cubic perovskite PbTiO3, started as Pm-3m; PET-OMat-S (machine-learned potential); relative energy E_rel (reference: P4mm structure): 39.85 meV/atom
cubic BaTiO3 [Pm-3m, no. 221]; rigid-ion Morse (force field); relative energy E_rel (reference: P4mm structure): 0.00 meV/atom